DFT results

CdGe₂ in R3̄m, #166
functional: r2SCAN-L
volume: 22.8 Å³ per atom

Ir4HgTl3 in P4/mmm
functional: SCAN+rVV10
volume: 17.2 Å³ per atom

Ni2Cu4Al in R3m
functional: EAM (force field)
volume: 12.1 Å³ per atom

Hf₂GeSiO₈ in I4̄, #82, (001) biaxial strain, ε = +1%
functional: SevenNet-0 (machine-learned potential)
volume: 10.3 Å³ per atom